Computed values

r2SCAN run on Ga2Al3Se8 (C2/m) finished: average first-shell bond length around the Se site = 2.519 Å
r2SCAN run on Ba2CaTaSe6 (C2/m) finished: average first-shell bond length around the Se site = 2.563 Å